Q: What does r2SCAN ΔSCF on r2SCAN+rVV10 geometries give for a surface Cu atom (bonded to 9 Cu, and to F of the adsorbate; 0.1 Å above the adsorbate-free surface's top heavy atom; one of 2 alike) beside intact adsorbed GaF3 on pristine Cu(111) (coverage 1.14 per nm²) (remark: its lab check passed, but had no case like this)?
A: The core-level Cu 2p3/2 binding energy (from the Fermi level, calibrated to one measured line) is 932.35 eV, the core-level Cu 2p3/2 binding-energy shift (relative to the substrate's own line) is -0.46 eV, the initial-state part of the Cu 2p3/2 shift (relative to the substrate's own line) is -0.46 eV and the final-state (screening) part of the Cu 2p3/2 shift (relative to the substrate's own line) is 0.00 eV.